DFT results

Within HSE06, hexagonal ordered GeTe0.5Se0.5 (space group P6_3mc) is found to have a theoretical band-gap energy of 0.5 eV.